Simulation summary

crystal	symmetry	case	method	remark	result
Pt	Fm-3m	coherent twin boundary on (111), under 2% compressive biaxial strain in the plane	PBEsol on r²SCAN geometries	not checked against measurements	fault energy per unit area 114 mJ/m²
polarite (PdBi)	-	r2SCAN structure, axes b < a < c	LAK	-	Fermi velocity averaged over the Fermi surface 7.57 ×10⁵ m/s
F_O defect at a head-to-tail 90° (101) domain wall in tetragonal PbTiO3	-	charge +1, defect at (0, 0.5, 0.5) of the non-polar parent's cell, one defect per 89 Å² of wall	r²SCAN+rVV10	not checked against measurements; the periodic cell distorts the wall's potential step; uncorrected for its images' field, which can attract the wall; a lower bound	ΔE_barrier for the DW to pass the defect, overall, easier direction 0.075 eV; overall DW propagation barrier across the defect site (harder direction) 0.092 eV
an isolated pair of neutral K and W atoms	-	lowest electronic state found, head-on collision, by centre-of-mass energy	scalar-relativistic CCSD(T)	not checked against measurements; lacks spin-orbit coupling, which matters here	internuclear separation at closest approach for E = 3 eV 1.972 Å; internuclear separation at closest approach for E = 10 eV 1.666 Å; internuclear separation at closest approach for E = 30 eV 1.386 Å; internuclear separation at closest approach for E = 100 eV 1.085 Å
Al2O3/Ge(001) heterostructure	-	interface 2, the lower (001) face of Ge against Al2O3	TASK	one small model of the interface; the same calculation in HSE06 missed its lab check	valence-band offset between Ge and amorphous Al2O3, positive when the Ge VBM is higher 1.77 eV; conduction-band discontinuity ΔEc, amorphous Al2O3 minus Ge 3.62 eV
ZnInGaO4	R3m	Y on Zn's site, ordered model, charge +1, no free-carrier scattering, 1e20 defects/cm³, averaged over directions	HSE06 (partly with r²SCAN force constants) + T-matrix and Boltzmann transport	the same calculation in r2SCAN missed its lab check on dopants that give free carriers; the defect's scattering is probably a little low; the real, disordered material conducts heat much less well	lattice thermal conductivity (LTC) at T = 200 K 34.3 W/m·K; lattice thermal conductivity (LTC) at T = 400 K 15.5 W/m·K; lattice thermal conductivity (LTC) at T = 600 K 10.1 W/m·K
otherwise H-covered 4H-SiC(0001)	-	band of the bend of SiH bonded to three C (2 modes per cell) at the reacting site before the step Cl* + H* → HCl(g) (at two neighbouring top atoms (Si-Cl and Si-H)), 1.0 nm² cell	r²SCAN+rVV10	less sure, as it couples to atoms that were held	intensity-weighted centroid of the harmonic frequencies 792 1/cm; harmonic vibrational frequency upon H-to-D isotopic substitution 596 1/cm
WC	P-6m2	free-standing 0.76 nm thick (10-10) film, 6 atomic layers, unlike faces with the top one C-terminated	r2SCAN meta-GGA	magnetic here, unlike the bulk, perhaps spuriously	separation of atomic planes 1 and 2 from the top after relaxation 0.618 Å; separation of atomic planes 2 and 3 from the top after relaxation 1.704 Å; separation of atomic planes 3 and 4 from the top after relaxation 0.838 Å
Sc-doped wurtzite GaN with Sc on 16.7% of cation sites	-	(0001) film at -2% biaxial strain, one quasi-random Ga40Sc8N48 cell	r2SCAN meta-GGA	not checked against measurements	clamped static relative permittivity perpendicular to the c axis 9.78; c-axis static dielectric constant, strain-clamped 11.22
a-Al2O3 with a surface OH coverage of 7.2 per nm²	-	reaction O-H* + MoO2Cl2 → O-MoO2Cl* + HCl at a full inhibitor layer of CF3C2H4SH (bound by CF3C2H4SH + OH* → C3H4SF3* + H2O; 2.7 per nm²), 1.11 nm² cell	optB88-vdW//r²SCAN+rVV10	not checked against measurements; one patch of a glass that a learned potential made; the separated products may be too high; the slab has a lower form	ΔE_rxn (separated reactants → separated products) -0.41 eV
ScCo2Si2	I4/mmm	-	RPBE	not checked against measurements	λe-ph 0.221; transport e-ph coupling strength in the a direction, λtr,a 0.246; λtr along the c axis 0.243; logarithmic mean phonon energy, ω_log 25.2 meV
multilayer WS2 (layers: 5, stacking: AbA CaC AcA CbC BcB)	-	sites lettered from the bottom, anions in capitals	optB86b-vdW	not checked against measurements	average electrostatic potential at the atoms of layer 2 relative to those of layer 1 (layers numbered from the bottom) 63.7 mV; average electrostatic potential at the atoms of layer 3 relative to those of layer 2 (layers numbered from the bottom) 0.1 mV; average electrostatic potential at the atoms of layer 4 relative to those of layer 3 (layers numbered from the bottom) -57.2 mV; average electrostatic potential at the atoms of layer 5 relative to those of layer 4 (layers numbered from the bottom) -7.9 mV
reaction Cu(CH3)* + H* → Cu* + CH4* on Al-terminated θ-CuAl2(001)	-	-	optB88-vdW//rev-vdW-DF2	this method puts whole depositions too far uphill; the surface itself rearranges	ΔE of reaction with adsorbates at infinite separation -0.35 eV
monoclinic ZrO2, space group P21/c, doped with magnesium (9.38% of cation sites) and containing 4.69% compensating oxygen vacancies	-	stress-free, one quasi-random Zr29Mg3O61 cell	GGA-PBEsol	not checked against measurements; a more distorted form of the stress-free polar phase is lower	total energy difference with respect to the polar Pca2_1 polymorph -44.0 meV per formula unit
otherwise clean germanium (001)-(2×1) surface	-	reaction GeH3* → GeH2* + H* (decomposition of an adsorbed fragment; the group's H moves to a surface Ge atom that is bonded to its site, and its Ge atom bonds to a surface Ge atom that is bonded to its site) at neighbouring atoms of two dimers in one row (Ge-GeH3 and Ge-H), 2.56 nm² cell	rev-vdW-DF2//r²SCAN+rVV10	not checked against measurements; a state with two lone dangling bonds may have a lower, spin-polarized form	reaction energy, E(products) − E(reactants) 0.21 eV
SiCl4 on AlN(10-10) with full OH coverage of the top Al atoms and full H coverage of the top N atoms (one per atom)	-	coverage 1.08 per nm², reacted: split into SiCl3 (on O) and Cl (unbound), 1 Si-Cl bond opened	RPBE-D3//r²SCAN+rVV10	not checked against measurements; the surface is metastable, as it has a lower form; other products may be lower	adsorption energy with surface reaction, referenced to the gas-phase molecule (exothermic negative) -1.18 eV
isolated Ga⁰–Br⁰ atom pair	-	lowest electronic state found, relative to the separate atoms	scalar-relativistic r²SCAN	not checked against measurements	two-body interaction energy at 0.6 Å separation 973.3 eV; two-body interaction energy at 0.7 Å separation 554.5 eV; two-body interaction energy at 0.8 Å separation 314.1 eV; two-body interaction energy at 0.9 Å separation 186.7 eV; two-body interaction energy at 1 Å separation 115.7 eV; two-body interaction energy at 1.1 Å separation 73.52 eV
gas-phase EI fragmentation SiF3(O2CH) + e⁻ → [O2CH]⁺ (rearrangement ion) + SiF3 + 2e⁻	-	-	CCSD(T)//ωB97X-D3(BJ)	not checked against measurements	thermodynamic threshold (T = 0 K) 13.02 eV
V_O near the interface of an amorphous Al2O3 layer on bixbyite In2O3(001)	-	0.1 Å into the amorphous Al2O3 from interface 1, total charge +1, reaction: H in the O vacancy → the vacancy + H on a nearby anion	HISS + transition-state theory with a kT/h prefactor	one path at one site in one model; not checked against measurements	log10(kf/s⁻¹) with zero-point energy correction at 125 °C -0.8; log10(kf/s⁻¹) with zero-point energy correction at 400 °C 5.0; log10 k_−1 (k_−1 in s⁻¹, reverse step, ZPE-corrected) at 125 °C -2.4; log10 k_−1 (k_−1 in s⁻¹, reverse step, ZPE-corrected) at 400 °C 4.1
the reaction MoH2Cp2* → MoHCp2* + H* on Mo(110) precovered with 1.7 (Cp) per nm²	-	1.75 nm² cell	optB88-vdW//rev-vdW-DF2	the same calculation in rev-vdW-DF2 missed its lab check on clean surfaces' barriers; the clean surface's value is doubtful	TS energy shift, covered minus clean surface, gas-referenced 0.36 eV
Si0.5Ge0.5(100) (2×1) reconstruction with one F on each atom of the dimers	-	etch step (*Ge)SiF3 + *Ge-F → *Ge + *Ge + SiF4(g) (SiF4 leaving, with a neighbour's F; once the site has reacted with 2 F2), at a site where one Si atom starts bonded to F at 1.56, F at 1.59, F at 1.59, Ge at 2.36 Å, 1.22 nm² cell	HSE06-D3(BJ)//r²SCAN+rVV10	r2SCAN+rVV10 missed its lab check on desorption; one random arrangement of the alloy	net reaction energy after product desorption -0.30 eV; E_des of the gaseous product 0.43 eV
isolated Cs⁰–Au⁰ atom pair	-	lowest electronic state found, head-on collision, by centre-of-mass energy	scalar-relativistic CCSD(T)	not checked against measurements	internuclear separation at closest approach for E = 1 eV 2.141 Å; internuclear separation at closest approach for E = 3 eV 2.026 Å; internuclear separation at closest approach for E = 10 eV 1.814 Å; internuclear separation at closest approach for E = 30 eV 1.571 Å; internuclear separation at closest approach for E = 100 eV 1.289 Å; internuclear separation at closest approach for E = 300 eV 1.041 Å
NiAl	Pm-3m	free-standing (100) slab, 3 nm thick,, 21 atomic layers, both faces Al-terminated, 300 K, current along [010]	RPBE on rescaled r²SCAN geometries	not checked against measurements	width-normalised Sharvin conductance GSh/W 38.2 G₀/nm; conductance per unit cross-section in the ballistic limit 0.968 ×10¹⁵ S/m²; (G_bal/A)/(G_bal/A)_bulk 1.00; (σ/τ)/(σ/τ)_bulk at equal constant τ 0.968
the gas-phase dissociative electron attachment e⁻ + BCl2(NMe3) → BCl2⁻ + NMe3	-	-	PBE0-D3(BJ)//ωB97X-D3(BJ)	not checked against measurements	thermodynamic threshold (T = 0 K) 0.30 eV